DFT results

transition-state theory on HSE06-D3(BJ)//r2SCAN+rVV10 (no better than guessing on published processes) run on bare (100)-oriented Si substrate with p(2×2)-ordered buckled dimers vs. an a-Al2O3 substrate with 7.2 surface OH groups/nm², initial uptake of BCl3 with no inhibitor, at 10 Pa precursor (remark: r2SCAN+rVV10 missed its lab check on sticking probabilities; first steps on ideal surfaces, not a film's selectivity; one patch of a glass that a learned potential made; the slab has a lower form; this approach missed its lab check on selectivity; uptake on bare Si may be too high) finished: Δlog₁₀(uptake rate) at 400 °C (bare Si minus Al2O3) = 0.0, Δlog₁₀(uptake rate) at 500 °C (bare Si minus Al2O3) = -0.9